First-principles data

| Compound | System | Functional | Remark | Length of the new Ti-O bond in the product [Å] |
|---|---|---|---|---|
| α-cristobalite SiO2(101) with 4.9 single silanols per nm² | reaction Mg-O-H* + TiCl4 → Mg-O-TiCl3* + HCl (next cycle's ligand exchange; following O-H* + MgCp2 → O-Mg(C5H5)* + CpH and then O-Mg(C5H5)* + H2O → O-Mg(OH)* + CpH; the grafted Mg is bonded to two O and one OH of the surface), 1.63 nm² cell | r²SCAN+rVV10 | the reference surface relaxed to a lower form; the starting fragment isn't quite the equation's | 1.68 |